Crystal; Symmetry; Case; Theory; Remark; Result
α-quartz SiO2; #154; holes; r2SCAN with spin–orbit coupling; -; "Seebeck coefficient at 600 K and a carrier concentration of 1e+18 cm⁻³ 858 μV/K; Seebeck coefficient at 600 K and a carrier concentration of 1e+19 cm⁻³ 659 μV/K; Seebeck coefficient at 600 K and a carrier concentration of 1e+20 cm⁻³ 461 μV/K; Seebeck coefficient at 600 K and a carrier concentration of 1e+21 cm⁻³ 262 μV/K"
Sr3Ge2B6O16; #2; holes; HSE06 with spin–orbit coupling; The holes are so heavy that they may hop rather than move in bands, which the calculation assumes; "Seebeck coefficient at 600 K and a carrier concentration of 1e+18 cm⁻³ 799 μV/K; Seebeck coefficient at 600 K and a carrier concentration of 1e+19 cm⁻³ 601 μV/K; Seebeck coefficient at 600 K and a carrier concentration of 1e+20 cm⁻³ 402 μV/K; Seebeck coefficient at 600 K and a carrier concentration of 1e+21 cm⁻³ 204 μV/K"
cubic RbMgF3; -; holes; r2SCAN with spin–orbit coupling; -; "Seebeck coefficient at 600 K and a carrier concentration of 1e+18 cm⁻³ 885 μV/K; Seebeck coefficient at 600 K and a carrier concentration of 1e+19 cm⁻³ 687 μV/K; Seebeck coefficient at 600 K and a carrier concentration of 1e+20 cm⁻³ 488 μV/K; Seebeck coefficient at 600 K and a carrier concentration of 1e+21 cm⁻³ 292 μV/K"
Mg2Sn3O8; P63mc; holes; r2SCAN with spin–orbit coupling; The holes are so heavy that they may hop rather than move in bands, which the calculation assumes; "Seebeck coefficient at 600 K and a carrier concentration of 1e+18 cm⁻³ 847 μV/K; Seebeck coefficient at 600 K and a carrier concentration of 1e+19 cm⁻³ 649 μV/K; Seebeck coefficient at 600 K and a carrier concentration of 1e+20 cm⁻³ 451 μV/K; Seebeck coefficient at 600 K and a carrier concentration of 1e+21 cm⁻³ 254 μV/K"
CaMoO4; #141; electrons; r2SCAN with spin–orbit coupling; -; "Seebeck coefficient at 600 K and a carrier concentration of 1e+18 cm⁻³ -611 μV/K; Seebeck coefficient at 600 K and a carrier concentration of 1e+19 cm⁻³ -414 μV/K; Seebeck coefficient at 600 K and a carrier concentration of 1e+20 cm⁻³ -222 μV/K; Seebeck coefficient at 600 K and a carrier concentration of 1e+21 cm⁻³ -74 μV/K"
Rb3ScF6; #225; electrons; HSE06 with spin–orbit coupling; -; "Seebeck coefficient at 600 K and a carrier concentration of 1e+18 cm⁻³ -502 μV/K; Seebeck coefficient at 600 K and a carrier concentration of 1e+19 cm⁻³ -306 μV/K; Seebeck coefficient at 600 K and a carrier concentration of 1e+20 cm⁻³ -128 μV/K"
Pb2HgO2Cl2; C2/m; holes; HSE06 with spin–orbit coupling; -; "Seebeck coefficient at 600 K and a carrier concentration of 1e+18 cm⁻³ 592 μV/K; Seebeck coefficient at 600 K and a carrier concentration of 1e+19 cm⁻³ 395 μV/K; Seebeck coefficient at 600 K and a carrier concentration of 1e+20 cm⁻³ 212 μV/K; Seebeck coefficient at 600 K and a carrier concentration of 1e+21 cm⁻³ 84 μV/K"
CdZnTe2; P-4m2; electrons; HSE06 with spin–orbit coupling; -; "Seebeck coefficient at 600 K and a carrier concentration of 1e+18 cm⁻³ -304 μV/K; Seebeck coefficient at 600 K and a carrier concentration of 1e+19 cm⁻³ -132 μV/K; Seebeck coefficient at 600 K and a carrier concentration of 1e+20 cm⁻³ -47 μV/K"
Bi2Pt2O7 pyrochlore; -; electrons; HSE06 with spin–orbit coupling; -; "Seebeck coefficient at 600 K and a carrier concentration of 1e+18 cm⁻³ -814 μV/K; Seebeck coefficient at 600 K and a carrier concentration of 1e+19 cm⁻³ -616 μV/K; Seebeck coefficient at 600 K and a carrier concentration of 1e+20 cm⁻³ -418 μV/K; Seebeck coefficient at 600 K and a carrier concentration of 1e+21 cm⁻³ -221 μV/K"
AgAlSe2; #115; holes; HSE06 with spin–orbit coupling; -; "Seebeck coefficient at 600 K and a carrier concentration of 1e+18 cm⁻³ 707 μV/K; Seebeck coefficient at 600 K and a carrier concentration of 1e+19 cm⁻³ 510 μV/K; Seebeck coefficient at 600 K and a carrier concentration of 1e+20 cm⁻³ 323 μV/K; Seebeck coefficient at 600 K and a carrier concentration of 1e+21 cm⁻³ 161 μV/K"
Ba2PrSbO6; #148; electrons; r2SCAN with spin–orbit coupling; -; "Seebeck coefficient at 600 K and a carrier concentration of 1e+18 cm⁻³ -612 μV/K; Seebeck coefficient at 600 K and a carrier concentration of 1e+19 cm⁻³ -414 μV/K; Seebeck coefficient at 600 K and a carrier concentration of 1e+20 cm⁻³ -223 μV/K; Seebeck coefficient at 600 K and a carrier concentration of 1e+21 cm⁻³ -75 μV/K"
orthorhombic La2Ti2O7; #36; holes; r2SCAN with spin–orbit coupling; -; "Seebeck coefficient at 600 K and a carrier concentration of 1e+18 cm⁻³ 783 μV/K; Seebeck coefficient at 600 K and a carrier concentration of 1e+19 cm⁻³ 585 μV/K; Seebeck coefficient at 600 K and a carrier concentration of 1e+20 cm⁻³ 387 μV/K; Seebeck coefficient at 600 K and a carrier concentration of 1e+21 cm⁻³ 193 μV/K"
Hg(NO3)(OH); #14; electrons; HSE06 with spin–orbit coupling; -; "Seebeck coefficient at 600 K and a carrier concentration of 1e+18 cm⁻³ -536 μV/K; Seebeck coefficient at 600 K and a carrier concentration of 1e+19 cm⁻³ -339 μV/K; Seebeck coefficient at 600 K and a carrier concentration of 1e+20 cm⁻³ -157 μV/K; Seebeck coefficient at 600 K and a carrier concentration of 1e+21 cm⁻³ -45 μV/K"
Sc2WO6; P42/mnm; holes; HSE06 with spin–orbit coupling; -; "Seebeck coefficient at 600 K and a carrier concentration of 1e+18 cm⁻³ 673 μV/K; Seebeck coefficient at 600 K and a carrier concentration of 1e+19 cm⁻³ 475 μV/K; Seebeck coefficient at 600 K and a carrier concentration of 1e+20 cm⁻³ 279 μV/K; Seebeck coefficient at 600 K and a carrier concentration of 1e+21 cm⁻³ 107 μV/K"
Ca2InN; #63; holes; HSE06 with spin–orbit coupling; -; "Seebeck coefficient at 600 K and a carrier concentration of 1e+18 cm⁻³ 19 μV/K; Seebeck coefficient at 600 K and a carrier concentration of 1e+19 cm⁻³ 19 μV/K; Seebeck coefficient at 600 K and a carrier concentration of 1e+20 cm⁻³ 19 μV/K; Seebeck coefficient at 600 K and a carrier concentration of 1e+21 cm⁻³ 16 μV/K"
Sr3In2P4; #58; electrons; HSE06 with spin–orbit coupling; -; "Seebeck coefficient at 600 K and a carrier concentration of 1e+18 cm⁻³ -442 μV/K; Seebeck coefficient at 600 K and a carrier concentration of 1e+19 cm⁻³ -265 μV/K; Seebeck coefficient at 600 K and a carrier concentration of 1e+20 cm⁻³ -154 μV/K"
CuHg2BS4; #82; electrons; HSE06 with spin–orbit coupling; -; "Seebeck coefficient at 600 K and a carrier concentration of 1e+18 cm⁻³ -366 μV/K; Seebeck coefficient at 600 K and a carrier concentration of 1e+19 cm⁻³ -183 μV/K; Seebeck coefficient at 600 K and a carrier concentration of 1e+20 cm⁻³ -75 μV/K"
BaBiO2Cl; #63; electrons; HSE06 with spin–orbit coupling; -; "Seebeck coefficient at 600 K and a carrier concentration of 1e+18 cm⁻³ -672 μV/K; Seebeck coefficient at 600 K and a carrier concentration of 1e+19 cm⁻³ -474 μV/K; Seebeck coefficient at 600 K and a carrier concentration of 1e+20 cm⁻³ -278 μV/K; Seebeck coefficient at 600 K and a carrier concentration of 1e+21 cm⁻³ -98 μV/K"
MgSiO3 post-perovskite; #63; holes; HSE06 with spin–orbit coupling; -; "Seebeck coefficient at 600 K and a carrier concentration of 1e+18 cm⁻³ 852 μV/K; Seebeck coefficient at 600 K and a carrier concentration of 1e+19 cm⁻³ 654 μV/K; Seebeck coefficient at 600 K and a carrier concentration of 1e+20 cm⁻³ 456 μV/K; Seebeck coefficient at 600 K and a carrier concentration of 1e+21 cm⁻³ 264 μV/K"
TeSe2; R-3m; electrons; HSE06 with spin–orbit coupling; -; "Seebeck coefficient at 600 K and a carrier concentration of 1e+18 cm⁻³ -145 μV/K; Seebeck coefficient at 600 K and a carrier concentration of 1e+19 cm⁻³ -133 μV/K; Seebeck coefficient at 600 K and a carrier concentration of 1e+20 cm⁻³ -62 μV/K"
ordered ZnTe0.5S0.5; #115; holes; HSE06 with spin–orbit coupling; -; "Seebeck coefficient at 600 K and a carrier concentration of 1e+18 cm⁻³ 503 μV/K; Seebeck coefficient at 600 K and a carrier concentration of 1e+19 cm⁻³ 314 μV/K; Seebeck coefficient at 600 K and a carrier concentration of 1e+20 cm⁻³ 173 μV/K; Seebeck coefficient at 600 K and a carrier concentration of 1e+21 cm⁻³ 110 μV/K"
Li7TaO6; #146; electrons; HSE06 with spin–orbit coupling; -; "Seebeck coefficient at 600 K and a carrier concentration of 1e+18 cm⁻³ -836 μV/K; Seebeck coefficient at 600 K and a carrier concentration of 1e+19 cm⁻³ -637 μV/K; Seebeck coefficient at 600 K and a carrier concentration of 1e+20 cm⁻³ -438 μV/K; Seebeck coefficient at 600 K and a carrier concentration of 1e+21 cm⁻³ -238 μV/K"
BaLaCuSe3; #63; holes; HSE06 with spin–orbit coupling; -; "Seebeck coefficient at 600 K and a carrier concentration of 1e+18 cm⁻³ 619 μV/K; Seebeck coefficient at 600 K and a carrier concentration of 1e+19 cm⁻³ 421 μV/K; Seebeck coefficient at 600 K and a carrier concentration of 1e+20 cm⁻³ 230 μV/K; Seebeck coefficient at 600 K and a carrier concentration of 1e+21 cm⁻³ 80 μV/K"
In2(C2O4)(SeO3)2·4H2O; #2; electrons; r2SCAN with spin–orbit coupling; The electrons are so heavy that they may hop rather than move in bands, which the calculation assumes; "Seebeck coefficient at 600 K and a carrier concentration of 1e+18 cm⁻³ -738 μV/K; Seebeck coefficient at 600 K and a carrier concentration of 1e+19 cm⁻³ -539 μV/K; Seebeck coefficient at 600 K and a carrier concentration of 1e+20 cm⁻³ -340 μV/K; Seebeck coefficient at 600 K and a carrier concentration of 1e+21 cm⁻³ -135 μV/K"
CaGe3S4; Cmcm; holes; r2SCAN with spin–orbit coupling; The undoped crystal's own electrons and holes change the coefficient by 10 μV/K or more up to 10¹⁸ per cm³ at 900 K, and the second set's often at heavier doping and lower temperature too. Those values hang on the gap, and on giving electrons and holes the same relaxation time. r2SCAN usually makes a gap too narrow. HSE06 gives these bands a gap of 1.10 eV; "Seebeck coefficient at 600 K and a carrier concentration of 1e+18 cm⁻³ 399 μV/K; Seebeck coefficient at 600 K and a carrier concentration of 1e+19 cm⁻³ 209 μV/K; Seebeck coefficient at 600 K and a carrier concentration of 1e+20 cm⁻³ 73 μV/K"
BaCu2P4; #70; holes; HSE06 with spin–orbit coupling; -; "Seebeck coefficient at 600 K and a carrier concentration of 1e+18 cm⁻³ -2 μV/K; Seebeck coefficient at 600 K and a carrier concentration of 1e+19 cm⁻³ 1 μV/K; Seebeck coefficient at 600 K and a carrier concentration of 1e+20 cm⁻³ 25 μV/K; Seebeck coefficient at 600 K and a carrier concentration of 1e+21 cm⁻³ 56 μV/K"
YAlS3; #62; holes; r2SCAN with spin–orbit coupling; -; "Seebeck coefficient at 600 K and a carrier concentration of 1e+18 cm⁻³ 614 μV/K; Seebeck coefficient at 600 K and a carrier concentration of 1e+19 cm⁻³ 418 μV/K; Seebeck coefficient at 600 K and a carrier concentration of 1e+20 cm⁻³ 235 μV/K; Seebeck coefficient at 600 K and a carrier concentration of 1e+21 cm⁻³ 96 μV/K"
BiSbTe3; P21/m; electrons; HSE06 with spin–orbit coupling; -; "Seebeck coefficient at 600 K and a carrier concentration of 1e+18 cm⁻³ -95 μV/K; Seebeck coefficient at 600 K and a carrier concentration of 1e+19 cm⁻³ -257 μV/K; Seebeck coefficient at 600 K and a carrier concentration of 1e+20 cm⁻³ -164 μV/K; Seebeck coefficient at 600 K and a carrier concentration of 1e+21 cm⁻³ -36 μV/K"
La6Ge3S14; #143; electrons; r2SCAN with spin–orbit coupling; -; "Seebeck coefficient at 600 K and a carrier concentration of 1e+18 cm⁻³ -634 μV/K; Seebeck coefficient at 600 K and a carrier concentration of 1e+19 cm⁻³ -436 μV/K; Seebeck coefficient at 600 K and a carrier concentration of 1e+20 cm⁻³ -243 μV/K; Seebeck coefficient at 600 K and a carrier concentration of 1e+21 cm⁻³ -85 μV/K"
6R-CaSi2; #166; electrons; r2SCAN with spin–orbit coupling; The undoped crystal's own electrons and holes change the coefficient by 10 μV/K or more up to 10²¹ per cm³ at 300 K, up to 10²¹ at 600 K and up to 10²¹ at 900 K, and the second set's often at heavier doping and lower temperature too. Those values hang on the overlap, and on giving electrons and holes the same relaxation time. r2SCAN can close a real gap. HSE06 gives these bands no gap; "Seebeck coefficient at 600 K and a carrier concentration of 1e+18 cm⁻³ -20 μV/K; Seebeck coefficient at 600 K and a carrier concentration of 1e+19 cm⁻³ -20 μV/K; Seebeck coefficient at 600 K and a carrier concentration of 1e+20 cm⁻³ -20 μV/K; Seebeck coefficient at 600 K and a carrier concentration of 1e+21 cm⁻³ -15 μV/K"
CuTaO3; C2/m; electrons; HSE06 with spin–orbit coupling; -; "Seebeck coefficient at 600 K and a carrier concentration of 1e+18 cm⁻³ -772 μV/K; Seebeck coefficient at 600 K and a carrier concentration of 1e+19 cm⁻³ -573 μV/K; Seebeck coefficient at 600 K and a carrier concentration of 1e+20 cm⁻³ -374 μV/K; Seebeck coefficient at 600 K and a carrier concentration of 1e+21 cm⁻³ -168 μV/K"
double perovskite Ba2YBiO6; #225; electrons; r2SCAN with spin–orbit coupling; -; "Seebeck coefficient at 600 K and a carrier concentration of 1e+18 cm⁻³ -610 μV/K; Seebeck coefficient at 600 K and a carrier concentration of 1e+19 cm⁻³ -412 μV/K; Seebeck coefficient at 600 K and a carrier concentration of 1e+20 cm⁻³ -222 μV/K; Seebeck coefficient at 600 K and a carrier concentration of 1e+21 cm⁻³ -75 μV/K"